Q: What does r2SCAN with HSE06 band edges give for Nb substituting for Ti in PTO (C2/c, No. 15) (on the 4e position, fractional coordinates 0, 0.7, 0.25)?
A: The number of unpaired spins in charge state +1 is 0.00, the number of unpaired spins in charge state 0 is 1 and the number of unpaired spins in charge state -1 is 0.00.